cubic Fe3Ge (space group Fm-3m) | PBE, from the Fermi surface | mean plasma frequency: 4.43 eV
hexagonal Lu3Y7In6 (space group P-62m) | r²SCAN, from the Fermi surface | mean plasma frequency: 1.54 eV
cubic MgPdBe4 (space group F-43m) | r²SCAN+rVV10, from the Fermi surface | mean plasma frequency: 2.02 eV
orthorhombic Rh2Sn (space group Pnma) | r²SCAN, from the Fermi surface | mean plasma frequency: 2.85 eV
hexagonal Li2RhPt (space group P-6m2) | r²SCAN+rVV10, from the Fermi surface | mean plasma frequency: 6.93 eV
PaRu2Ga (space group Fm-3m) | r²SCAN, from the Fermi surface | mean plasma frequency: 2.03 eV
cubic niobium ditelluride (NbTe2) (space group Fd-3m) | r²SCAN+rVV10, from the Fermi surface | mean plasma frequency: 2.91 eV
orthorhombic Ni4Bi13I6 (space group Immm) | r²SCAN+rVV10, from the Fermi surface | mean plasma frequency: 2.43 eV
RbRhP (space group P4/nmm) | r²SCAN, from the Fermi surface | mean plasma frequency: 3.05 eV
tetragonal Mn3CuAu (space group I4mm) | r²SCAN, from the Fermi surface | mean plasma frequency: 3.99 eV
monoclinic K3Pd2AuH7 (space group P2/m) | r²SCAN+rVV10, from the Fermi surface | mean plasma frequency: 3.06 eV
hexagonal CsW3O9 (space group P6/mmm) | r²SCAN, from the Fermi surface | mean plasma frequency: 3.56 eV
orthorhombic YRh3Si2 (space group Imma) | r²SCAN+rVV10, from the Fermi surface | mean plasma frequency: 2.71 eV
CaY3ScSi3 (space group P-31m) | r²SCAN, from the Fermi surface | mean plasma frequency: 1.08 eV
LaCI (space group C2/m) | r²SCAN+rVV10, from the Fermi surface | mean plasma frequency: 2.43 eV
AuTe2Br (space group Cmcm) | r²SCAN+rVV10, from the Fermi surface | mean plasma frequency: 1.40 eV
orthorhombic Y3Ir (space group Pnma) | r²SCAN, from the Fermi surface | mean plasma frequency: 1.72 eV
orthorhombic Li5Pt2 (space group Cmmm) | r²SCAN+rVV10, from the Fermi surface | mean plasma frequency: 5.65 eV
Hf6SbTe (space group C2) | r²SCAN, from the Fermi surface | mean plasma frequency: 1.77 eV
trigonal NaCu4S4 (space group P-3m1) | r²SCAN+rVV10, from the Fermi surface | mean plasma frequency: 2.89 eV
trigonal NiGeSi2 (space group P-3m1) | r²SCAN+rVV10, from the Fermi surface | mean plasma frequency: 3.05 eV
rhombohedral Tc4Fe2GeSb (space group R-3m) | r²SCAN, from the Fermi surface | mean plasma frequency: 3.62 eV
orthorhombic YRhGa2 (space group Cmcm) | r²SCAN+rVV10, from the Fermi surface | mean plasma frequency: 4.72 eV
tetragonal TiBeSi (space group P4/nmm) | r²SCAN, from the Fermi surface | mean plasma frequency: 3.26 eV
tetragonal Fe2PdCu (space group I4/mmm) | r²SCAN, from the Fermi surface | mean plasma frequency: 6.84 eV
tetragonal Pd3Be (space group I-42m) | r²SCAN, from the Fermi surface | mean plasma frequency: 3.30 eV
hexagonal K2Mo3As3 (space group P-6m2) | r²SCAN+rVV10, from the Fermi surface | mean plasma frequency: 1.64 eV
trigonal NiGaSi2 (space group P3m1) | r²SCAN+rVV10, from the Fermi surface | mean plasma frequency: 4.43 eV
orthorhombic PrPt (space group Pnma) | r²SCAN+rVV10, from the Fermi surface | mean plasma frequency: 3.69 eV
hcp MoH | r²SCAN, from the Fermi surface | mean plasma frequency: 5.02 eV
orthorhombic LaPt (space group Cmcm) | r²SCAN, from the Fermi surface | mean plasma frequency: 5.25 eV
h-ZrRuP (space group P-62m) | r²SCAN+rVV10, from the Fermi surface | mean plasma frequency: 2.95 eV